Simulation summary

CuCd2GaS4 (space group I-42m) was studied in DFT-r2SCAN, where its density equals 4.63 g/cm³, its energy above competing phases equals 26 meV/atom and its cohesive energy equals 3.32 eV/atom. Within DFT-HSE06, Ag2ZnGeS4 (space group Pmn21) is found to have a net moment of 0.00 μB/atom. FeSr2O4 (space group I4/mmm) was studied in r²SCAN+U, where its volume equals 13.2 Å³/atom. perovskite CrInO3 was studied in r²SCAN+U+rVV10, where its shear modulus equals 101 GPa and its Young's modulus equals 262 GPa.